formula & symmetry & case & method & remark & result \\
\hline
Au2PdCuIn2 & #5 & - & PBEsol & - & theoretical density 12.61 g/cm3; mean nearest-neighbor separation 2.658 angstrom; a-axis length 8.487 angstrom; length of lattice vector b 5.644 angstrom; lattice constant c 5.186 angstrom; lattice angle β of the conventional cell 122.7 deg \\
NbNi2Ga & #123 & - & SevenNet-0 (machine-learned potential) & - & bulk modulus 162 GPa \\
Sn4PbGeSi2 & #8 & biaxially strained by -1.5% in the (001) plane & PBEsol & without LO-TO splitting & ω_max(Γ) 378 cm^-1 \\
MoRuRhPt & Pmmm & - & PET-OMat-S (machine-learned potential) & - & average volume per atom 14.6 Å³/atom \\
CsRbNa2Se2 & #99 & - & PBEsol & - & bulk modulus 20 GPa \\
Na2TlNbO4 & #121 & biaxially strained by -3% in the (001) plane & AM05 & - & calculated E_g (direct) 3.404 eV \\
LiAlS2 & I-42d & - & LDA & - & hole eff. mass (directional harmonic avg.) 0.671 m_e \\
KCd2InTe4 & #121 & - & r2SCANh & - & average volume per atom 38.8 Å³/atom \\
CuAg3In & #8 & - & r2SCAN & - & average volume per atom 17.0 Å³/atom \\
In5P2AsBi2 & #160 & - & r2SCAN & - & average volume per atom 31.1 Å³/atom \\
CoGaGe & #216 & - & LDA & - & lowest q = 0 optical phonon frequency ν_opt (minus sign if imaginary) 192.6 cm^-1 \\
AgYS2 & #141 & - & OFR2 & - & hole eff. mass (directional harmonic avg.) 0.473 m_e \\
HgBe5S3Se3 & #156 & - & PBEsol & - & effective mass of electrons 0.43 m_e \\
In5P4As & I-4 & - & GFN1-xTB (tight binding) & - & lowest q = 0 optical phonon frequency ν_opt (minus sign if imaginary) 58.74 cm^-1 \\
P & #166 & under an applied pressure of 2 GPa & rVV10 & - & lowest q = 0 optical phonon frequency ν_opt (minus sign if imaginary) 42.02 cm^-1 \\
ScRhGa & P-6m2 & - & PBEsol & - & lowest q = 0 optical phonon frequency ν_opt (minus sign if imaginary) 89.47 cm^-1 \\
AlBP2 & #156 & - & optB88-vdW & - & average volume per atom 16.1 Å³/atom \\
CuCd2As2O8 & #2 & - & MACE-MPA-0 (machine-learned potential) & - & lowest q = 0 optical phonon frequency ν_opt (minus sign if imaginary) 64.82 cm^-1 \\
RuW2N3 & Cm & - & SevenNet-0 (machine-learned potential) & - & lowest q = 0 optical phonon frequency ν_opt (minus sign if imaginary) 68.28 cm^-1 \\
SnGeSi2O8 & #10 & - & PBEsol & - & transverse elastic wave velocity in the polycrystal 5.086 km s⁻¹; elastic Debye temperature θ_D 801.4 K \\
RbNaMgO2 & C2/c & - & r2SCAN+D3(BJ) & - & ΔE_f -1.98 eV atom⁻¹ \\
antiperovskite La3AlC & - & - & HSE06 & - & near-Fermi-level density of states (DOS, window half-width ≈ 0.4 eV) 0.519 states/eV per atom \\
Ir2PtNiAl2 & P4mm & - & PET-OMat-S (machine-learned potential) & - & arithmetic mean of the Voigt and Reuss shear moduli 87.84 GPa; Young's modulus E in the Hill approximation 232.3 GPa; elastic stiffness constant C11 306.4 GPa; elastic stiffness constant C12 156.3 GPa; elastic stiffness constant C13 188.9 GPa; elastic stiffness constant C33 281.1 GPa \\
YLuV2Se8 & #82 & (001) in-plane biaxial strain of +1.5%, no out-of-plane cell relaxation & r2SCAN & - & E(ε) − E(0) 5.186 meV per atom; average of the two in-plane principal stresses (tension taken as positive) 2.159 GPa \\
GaSeS & #53 & - & r2SCAN & - & calculated bandgap 1.67 eV \\
CuAl2-type Ta2Ni & - & - & MACE-MPA-0 (machine-learned potential) & - & highest Γ-point phonon frequency of the simulation cell 244.6 cm^-1 \\
TiW2O8 & #164 & - & HISS & - & calculated E_g (direct) 4.830 eV \\
Cu3AgSi2Se6 & #1 & - & HSE06 & - & theoretical density 5.209 g/cm3; mean nearest-neighbor separation 2.333 angstrom; a-axis length 6.481 angstrom; length of lattice vector b 6.834 angstrom; lattice constant c 6.848 angstrom; mean separation ⟨d⟩ between copper and its 4 closest neighbors 2.450 angstrom \\
BaSr2ZnSi2O8 & #164 & (11-20) in-plane biaxial strain of -2.25%, no out-of-plane cell relaxation & r2SCAN & - & E(ε) − E(0) 12.74 meV per atom; average of the two in-plane principal stresses (tension taken as positive) -7.343 GPa \\
AuSiAs & #160 & - & PBEsol+D3 & - & effective mass of electrons 0.14 m_e \\
In7As2Sb5 & #160 & - & HSE06 & - & average volume per atom 33.2 Å³/atom \\
MgCdZn4Te6 & #156 & - & PBEsol & - & hole eff. mass (directional harmonic avg.) 0.283 m_e; arithmetic mean of the Voigt and Reuss shear moduli 18.42 GPa; Young's modulus E in the Hill approximation 48.64 GPa; elastic stiffness constant C11 70.72 GPa; elastic stiffness constant C12 33.85 GPa \\